Task: estimate the transition-state theory on HSE06-D3(BJ)//r2SCAN+rVV10 result for the reaction O-H* + HfCl4 → O-HfCl3* + HCl at a full inhibitor layer of FC6H4NH2 (bound by FC6H4NH2 + OH* → C6H5NF* + H2O; 3.3 per nm²) on a-HfO₂ with a surface OH coverage of 6.7 per nm² (supercell area 1.19 nm², p_gas = 10 Pa) (remark: not checked against measurements; from a constrained structure, not a true saddle; one patch of a glass that a learned potential made; the top may be a constrained point on the way into the layer; with estimated vibrations).
Answer: log10 of the net rate per site in s⁻¹, ignoring competing reactions (150 °C) 4.0, log10 of the net rate per site in s⁻¹, ignoring competing reactions (250 °C) 3.5 and log10 of the net rate per site in s⁻¹, ignoring competing reactions (350 °C) 3.0

Q: What does transition-state theory on optB88-vdW//r2SCAN+rVV10 give for the reaction RuO4 → RuO3* + O* at a full inhibitor layer of (dimethylamino)dimethyl(octyl)silane (bound by SiMe2(nOct)(NMe2) → SiC12H28N* + ½ H2; 1.9 per nm²), less one molecule per cell, on clean Ru(0001) (supercell area 1.57 nm², p_gas = 10 Pa) (remark: not checked against measurements; its electronic state is in doubt; the reference layer relaxed to a lower form; with estimated vibrations)?
A: The log10 of the net rate per site in s⁻¹, ignoring competing reactions (150 °C) is 4.3, the log10 of the net rate per site in s⁻¹, ignoring competing reactions (250 °C) is 4.3 and the log10 of the net rate per site in s⁻¹, ignoring competing reactions (350 °C) is 4.2.

Q: What does transition-state theory on optB88-vdW//r2SCAN+rVV10 give for the reaction [C4H9S]* + InMe3 → Me* + [C4H9S]InMe2 (InMe3 = trimethylindium) at a full inhibitor layer of butanethiol (bound by BuSH → C4H9S* + ½ H2; 5.6 per nm²) on bare TiN(100) (1.78 nm² cell, gas at 10 Pa) (remark: not checked against measurements; from a constrained structure, not a true saddle; in the adsorbed product the ligand only bridges to the surface; its electronic state is in doubt; other bonds change too; the constraint may raise the top; the reference layer relaxed to a lower form; with estimated vibrations)?
A: The log10 of the net rate per site in s⁻¹, ignoring competing reactions (150 °C) is -21.2, the log10 of the net rate per site in s⁻¹, ignoring competing reactions (250 °C) is -17.4 and the log10 of the net rate per site in s⁻¹, ignoring competing reactions (350 °C) is -14.8.

Task: estimate the transition-state theory on optB88-vdW//r2SCAN+rVV10 result for the reaction O-H* + Ru(chd)(CO)3 → O-Ru(CO)3(chd·H)* (Ru(chd)(CO)3 = tricarbonyl(1,3-cyclohexadiene)ruthenium) on disordered RuO2 layer on Ru(0001), with 3.8 OH per nm² (a model of ruthenium's native oxide) (1.57 nm² cell, gas at 10 Pa) (remark: r2SCAN+rVV10 missed its lab check on sticking probabilities; a lower, reacted state exists; its electronic state is in doubt; one patch of a glass that a learned potential made; other bonds change too; the product can fall back, so it assumes a further step that takes 1 s; with estimated vibrations).
Answer: log10 of the net rate per site in s⁻¹, ignoring competing reactions (150 °C) -8.8, log10 of the net rate per site in s⁻¹, ignoring competing reactions (250 °C) -9.3, log10 of the net rate per site in s⁻¹, ignoring competing reactions (350 °C) -10.4 and log10 of the net rate per site in s⁻¹, ignoring competing reactions (450 °C) -11.1

Task: estimate the transition-state theory on ωB97M-V//r2SCAN+rVV10 result for the reaction Mo(CO)5* + H2 → Mo(CO)5(H2) (which leaves the surface) on methylated amorphous SiO2 (a model of SiOCH), with 2.8 Si-CH3 and 1.4 OH per nm², carrying the product of Mo(CO)6 → Mo(CO)5* + CO (supercell area 1.45 nm², p_gas = 10 Pa) (remark: not checked against measurements; one patch of a glass that a learned potential made; the slab may have a lower form).
Answer: log10 of the net rate per site in s⁻¹, ignoring competing reactions (150 °C) -1.1, log10 of the net rate per site in s⁻¹, ignoring competing reactions (250 °C) -0.1, log10 of the net rate per site in s⁻¹, ignoring competing reactions (350 °C) 0.6 and log10 of the net rate per site in s⁻¹, ignoring competing reactions (450 °C) 1.2

Task: estimate the transition-state theory on optB88-vdW//r2SCAN+rVV10 result for the reaction O-[C5H5N]* + MoO2Cl2 → O-MoOCl2(O[C5H5N])* at a full inhibitor layer of pyridine (bound by pyridine → C5H4N* + H*; 2.0 per nm²), less one molecule per cell, on amorphous MoO3 with 4.1 OH per nm² (a model of molybdenum's native oxide) (1.46 nm² cell, gas at 10 Pa) (remark: not checked against measurements; a lower path may exist; a structure isn't fully relaxed; from a constrained structure, not a true saddle; its electronic state is in doubt; one patch of a glass that a learned potential made; the product can fall back, so it assumes a further step that takes 1 s; with estimated vibrations).
Answer: log10 of the net rate per site in s⁻¹, ignoring competing reactions (250 °C) -14.7, log10 of the net rate per site in s⁻¹, ignoring competing reactions (400 °C) -14.5 and log10 of the net rate per site in s⁻¹, ignoring competing reactions (550 °C) -14.5

Q: What does transition-state theory on rev-vdW-DF2//r2SCAN+rVV10 give for the reaction Ru(tmm)(CO)3 → Ru(tmm)(CO)2* + CO* (Ru(tmm)(CO)3 = tricarbonyl(trimethylenemethane)ruthenium) at a full inhibitor layer of butanethiol (bound by BuSH → C4H9S* + ½ H2; 6.1 per nm²) on clean Cu(111) (supercell area 1.48 nm², p_gas = 10 Pa) (remark: not checked against measurements; a structure isn't fully relaxed; a surface atom is drawn up, over an unknown barrier; from a constrained structure, not a true saddle; the final products' energy is unknown; the inhibitors move aside, over an unknown barrier; with estimated vibrations)?
A: The log10 of the net rate per site in s⁻¹, ignoring competing reactions (150 °C) is -47.7, the log10 of the net rate per site in s⁻¹, ignoring competing reactions (250 °C) is -38.8 and the log10 of the net rate per site in s⁻¹, ignoring competing reactions (350 °C) is -32.7.

Task: estimate the transition-state theory on r2SCAN+rVV10 result for the reaction [C4H9S]* + Zr(NMe2)4 → NMe2* + [C4H9S]Zr(NMe2)3 (Zr(NMe2)4 = tetrakis(dimethylamido)zirconium) at a full inhibitor layer of butanethiol (bound by BuSH → C4H9S* + ½ H2; 6.1 per nm²), less one molecule per cell, on clean W(110) (supercell area 1.48 nm², p_gas = 10 Pa) (remark: not checked against measurements; from a constrained structure, not a true saddle; the final products' energy is unknown; the reference layer relaxed to a lower form; with estimated vibrations).
Answer: log10 of the net rate per site in s⁻¹, ignoring competing reactions (150 °C) -58.0, log10 of the net rate per site in s⁻¹, ignoring competing reactions (250 °C) -48.3 and log10 of the net rate per site in s⁻¹, ignoring competing reactions (350 °C) -41.6

Task: estimate the transition-state theory on r2SCAN+rVV10 result for the reaction HfCl4 → HfCl3* + Cl* at a full inhibitor layer of aniline (bound by aniline + OH* → C6H6N* + H2O; 3.3 per nm²) on hydroxylated (0001) face of hexagonal La₂O₃ at an areal OH density of 10.0 nm⁻² (supercell area 1.20 nm², p_gas = 10 Pa) (remark: not checked against measurements; a surface atom is drawn up, over an unknown barrier; from a constrained structure, not a true saddle; other bonds change too; the product can fall back, so it assumes a further step that takes 1 s; the slab has a lower form; the surface has many forms, and lower ones may exist; the top may be a constrained point on the way into the layer; with estimated vibrations).
Answer: log10 of the net rate per site in s⁻¹, ignoring competing reactions (150 °C) -3.3, log10 of the net rate per site in s⁻¹, ignoring competing reactions (250 °C) -4.2 and log10 of the net rate per site in s⁻¹, ignoring competing reactions (350 °C) -5.7

Q: What does transition-state theory on ωB97M-V//r2SCAN+rVV10 give for the reaction [C9H21NO3Si]H* + Ru(EtCp)2 → [C9H21NO3Si]Ru(EtCp)* + EtCpH (Ru(EtCp)2 = bis(ethylcyclopentadienyl)ruthenium) at a full inhibitor layer of (3-aminopropyl)triethoxysilane (bound by APTES → SiC9H22NO3* + H*; 1.7 per nm²), less one molecule per cell, on a-Si₃N₄ with 4.3 NH₂/nm² and 4.3 NH/nm² (supercell area 1.16 nm², p_gas = 10 Pa) (remark: not checked against measurements; its edge-sharing tetrahedra may be unusually reactive; one patch of a glass that a learned potential made; the slab has a lower form; with estimated vibrations)?
A: The log10 of the net rate per site in s⁻¹, ignoring competing reactions (150 °C) is -30.9, the log10 of the net rate per site in s⁻¹, ignoring competing reactions (250 °C) is -24.4 and the log10 of the net rate per site in s⁻¹, ignoring competing reactions (350 °C) is -20.7.

Q: What does transition-state theory on r2SCAN+rVV10 give for the reaction C6H15OSi* + H2 → C6H16OSi + H* at a full inhibitor layer of butyl(dimethylamino)dimethylsilane (bound by SiMe2(nBu)(NMe2) + H* → SiC6H15* + C2H7N; 2.7 per nm²) on amorphous Al2O3 with 7.2 OH per nm² (1.11 nm² cell, gas at 10 Pa) (remark: this method missed its lab check on layers' densities and losses; one patch of a glass that a learned potential made; the slab has a lower form)?
A: The log10 of the net rate per site in s⁻¹, ignoring competing reactions (150 °C) is -19.7, the log10 of the net rate per site in s⁻¹, ignoring competing reactions (250 °C) is -15.4, the log10 of the net rate per site in s⁻¹, ignoring competing reactions (350 °C) is -12.5 and the log10 of the net rate per site in s⁻¹, ignoring competing reactions (450 °C) is -10.5.

Q: What does transition-state theory on optB88-vdW//r2SCAN+rVV10 give for the reaction C2H3O2* → C2H3O* + O* at a full inhibitor layer of acetic acid (bound by AcOH → C2H3O2* + ½ H2; 5.2 per nm²) on bare cubic TaN(100), distorted (cell footprint 1.54 nm²) (remark: r2SCAN+rVV10 missed its lab check on layers' densities and losses; a structure isn't fully relaxed; faster ways of decomposing weren't searched; the ideal slab's distortion is peculiar to this cell; the product can fall back, so it assumes a further step that takes 1 s; the products may lie far above their lowest places; with estimated vibrations)?
A: The log10 of the net rate per site in s⁻¹, ignoring competing reactions (150 °C) is -17.5, the log10 of the net rate per site in s⁻¹, ignoring competing reactions (250 °C) is -14.2, the log10 of the net rate per site in s⁻¹, ignoring competing reactions (350 °C) is -11.9 and the log10 of the net rate per site in s⁻¹, ignoring competing reactions (450 °C) is -10.2.

Q: What does transition-state theory on HSE06-D3(BJ)//r2SCAN+rVV10 give for the reaction MoOF3* + H2 → MoHOF2* + HF on model native oxide of W (amorphous WO₃, 4.1 OH per nm²) bearing O-MoOF₃* from O-H* + MoOF₄ → O-MoOF₃* + HF (supercell area 1.46 nm², p_gas = 10 Pa) (remark: not checked against measurements; one patch of a glass that a learned potential made; the precursor's own reaction is doubtful)?
A: The log10 of the net rate per site in s⁻¹, ignoring competing reactions (150 °C) is -13.9, the log10 of the net rate per site in s⁻¹, ignoring competing reactions (250 °C) is -10.7, the log10 of the net rate per site in s⁻¹, ignoring competing reactions (350 °C) is -8.6 and the log10 of the net rate per site in s⁻¹, ignoring competing reactions (450 °C) is -7.0.

Q: What does transition-state theory on r2SCAN+rVV10 give for the reaction Ta(NtBu)(NMe2)3 → C10H26N4Ta* + H* (by C-H scission; Ta(NtBu)(NMe2)3 = (tert-butylimido)tris(dimethylamido)tantalum) at a full inhibitor layer of aniline (bound by aniline → C6H6N* + ½ H2; 2.6 per nm²) on clean Mo(110) (supercell area 1.54 nm², p_gas = 10 Pa) (remark: not checked against measurements; an unconfirmed saddle; other bonds change too; with estimated vibrations)?
A: The log10 of the net rate per site in s⁻¹, ignoring competing reactions (150 °C) is -16.6, the log10 of the net rate per site in s⁻¹, ignoring competing reactions (250 °C) is -14.6 and the log10 of the net rate per site in s⁻¹, ignoring competing reactions (350 °C) is -13.3.

Task: estimate the transition-state theory on rev-vdW-DF2//r2SCAN+rVV10 result for the reaction aniline → C6H6N* + H* (by C-H scission) on CoSi₂(111) terminating in a Si-Co-Si sandwich layer, without adsorbates (supercell area 1.10 nm², p_gas = 10 Pa) (remark: this method missed its lab check on sticking probabilities; assumes that the H is carried off).
Answer: log10 of the net rate per site in s⁻¹, ignoring competing reactions (150 °C) 0.6, log10 of the net rate per site in s⁻¹, ignoring competing reactions (250 °C) 0.1, log10 of the net rate per site in s⁻¹, ignoring competing reactions (350 °C) -0.1 and log10 of the net rate per site in s⁻¹, ignoring competing reactions (450 °C) -0.3

Q: What does transition-state theory on optB88-vdW//r2SCAN+rVV10 give for the reaction Hf(NMe2)4 → C8H23HfN4* + H* (by C-H scission; Hf(NMe2)4 = tetrakis(dimethylamido)hafnium) at a full inhibitor layer of ethanol (bound by EtOH → C2H5O* + H*; 5.1 per nm²), less one molecule per cell, on bare C54 TiSi₂(001) surface (supercell area 1.57 nm², p_gas = 10 Pa) (remark: not checked against measurements; a lower path may exist; a product has no bond to the surface, and might desorb; assumes that the H is carried off; the inhibitors move aside, over an unknown barrier; the slab has a lower form; with estimated vibrations)?
A: The log10 of the net rate per site in s⁻¹, ignoring competing reactions (150 °C) is -16.7, the log10 of the net rate per site in s⁻¹, ignoring competing reactions (250 °C) is -14.9 and the log10 of the net rate per site in s⁻¹, ignoring competing reactions (350 °C) is -13.7.